formula, symmetry, case, method, change in net spin moment caused by a single vacancy [μ_B]
Ta2CoRu, Fm-3m, neutral Co vacancy (V_Co), r2SCAN meta-GGA, -7.92
Bi4GeTe7, P-3m1, neutral Ge vacancy (V_Ge), r²SCAN+rVV10, 0.00